First-principles data

r²SCAN gives the Ag-Zn-Al compound AgZn3Al2 in Pmc21, No. 26 an interband ε2 (3 eV) of 9.8 and an interband ε2 (5 eV) of 1.8. r²SCAN gives the yttrium scandium magnesium carbide YSc2MgC in P4/mmm, No. 123 an interband ε2 (3 eV) of 11 and an interband ε2 (5 eV) of 7.4. r2SCAN+rVV10 predicts that La6SbAs3Se2 in C2/m, No. 12 has an interband ε2 (0.5 eV) of 1.8, an interband ε2 (0.75 eV) of 0.69, an interband ε2 (1 eV) of 0.47, an interband ε2 (1.25 eV) of 0.28, an interband ε2 (1.5 eV) of 0.54 and an interband ε2 (2 eV) of 4.9. r²SCAN gives the La-Rh-Ir-Sn compound La3RhIr2Sn3 in P-62m, No. 189 an interband ε2 (0.5 eV) of 44, an interband ε2 (0.75 eV) of 22, an interband ε2 (1 eV) of 20, an interband ε2 (1.25 eV) of 20, an interband ε2 (1.5 eV) of 22 and an interband ε2 (2 eV) of 19. r²SCAN gives the Ti-Ru-Zn compound Ti2RuZn in P4/mmm, No. 123 an interband ε2 (0.5 eV) of 15, an interband ε2 (0.75 eV) of 31, an interband ε2 (1 eV) of 41, an interband ε2 (1.25 eV) of 37, an interband ε2 (1.5 eV) of 32 and an interband ε2 (2 eV) of 27. r²SCAN predicts that the Sc-Ni-Zn compound ScNi6Zn6 in Immm, No. 71 has an interband ε2 (0.5 eV) of 91, an interband ε2 (0.75 eV) of 49, an interband ε2 (1 eV) of 46, an interband ε2 (1.25 eV) of 40, an interband ε2 (1.5 eV) of 28 and an interband ε2 (2 eV) of 16. r²SCAN predicts that the strontium cobalt boride SrCo3B2 in P6/mmm, No. 191 has an interband ε2 (3 eV) of 12 and an interband ε2 (5 eV) of 5.9. r²SCAN gives the lanthanum iridium phosphide LaIr2P2 in I4/mmm, No. 139 an interband ε2 (3 eV) of 9.4 and an interband ε2 (5 eV) of 9.7.